Hf6PdGa2 (P-62m) by DFT (PBEsol) => density of states within about 0.4 eV of the Fermi level 0.866 states/eV per atom
Mn2CoAl3 (P4/mmm), neutral manganese antisite on the aluminum site (12-fold site), simulation box of 24 atoms by vdW-DF2 => density of states within about 0.4 eV of the Fermi level 0.648 states/eV per atom, spin polarisation near the Fermi level -10.24 %, net spin moment of the cell 18.93 μB, largest spin moment on one atom 2.244 μB
Au3CuSn4 (P-3m1) by DFT-LDA => density of states within about 0.4 eV of the Fermi level 0.360 states/eV per atom
Zr5Ga2Sb (Fmmm) by DFT (PBEsol) => density of states within about 0.4 eV of the Fermi level 1.111 states/eV per atom
V3W (Fm-3m), neutral vanadium vacancy (next to 8 V), simulation box of 32 atoms by r2SCAN meta-GGA => density of states within about 0.4 eV of the Fermi level 1.307 states/eV per atom
Y3PSbAs (C2/m) by r2SCAN+D3(BJ) => density of states within about 0.4 eV of the Fermi level 0.117 states/eV per atom
MnCo2Sn (Fm-3m), iron atom occupying a cobalt lattice site, 1/16 substitution by DFT (PBEsol) => density of states within about 0.4 eV of the Fermi level 0.523 states/eV per atom, net spin moment of the cell 39.27 μB, largest spin moment on one atom 3.140 μB
Ti6RuAlC4 (P-6m2) by r2SCAN meta-GGA => density of states within about 0.4 eV of the Fermi level 0.371 states/eV per atom
ScMo2Al4 (I4/mmm), neutral molybdenum vacancy, simulation box of 28 atoms by vdW-DF => density of states within about 0.4 eV of the Fermi level 0.495 states/eV per atom
cubic Laves phase YCo2, strontium atom occupying an yttrium lattice site, Sr doping level: 25% by WC => density of states within about 0.4 eV of the Fermi level 1.281 states/eV per atom, spin polarisation near the Fermi level -48.32 %, net spin moment of the cell 7.121 μB, largest spin moment on one atom 1.065 μB
Cu3Zn (I4/mmm), lithium atom occupying a zinc lattice site, 1/9 substitution by r2SCAN+D3(BJ)-ATM => density of states within about 0.4 eV of the Fermi level 0.273 states/eV per atom
Ba4Pt4In2SnPbGe8 (I4mm) by HSE06 hybrid DFT => density of states within about 0.4 eV of the Fermi level 0.295 states/eV per atom, energy of mixing from Ba2Pt2InSnGe4 and Ba2Pt2InPbGe4 in the P4mm structure 0.220 meV/atom
Fe7Ir (I4/mmm), neutral iron vacancy (site 2 of 3), simulation box of 32 atoms by MS0 => density of states within about 0.4 eV of the Fermi level 0.788 states/eV per atom, spin polarisation near the Fermi level -5.90 %, net spin moment of the cell 73.25 μB, largest spin moment on one atom 2.839 μB
Rh2NiZn4 (I4/mmm), Au substituting for Zn, 1 in 16 by r2SCAN+SOC => density of states within about 0.4 eV of the Fermi level 0.308 states/eV per atom
Hf5Te4 (I4/m), sodium atom occupying a hafnium lattice site (12-fold site), 1/15 substitution by vdW-DF3-opt2 => density of states within about 0.4 eV of the Fermi level 0.575 states/eV per atom
NbFe2 (Fd-3m), neutral niobium vacancy, simulation box of 24 atoms by r2SCAN meta-GGA => density of states within about 0.4 eV of the Fermi level 0.878 states/eV per atom, spin polarisation near the Fermi level 19.02 %, net spin moment of the cell 30.68 μB, largest spin moment on one atom 2.568 μB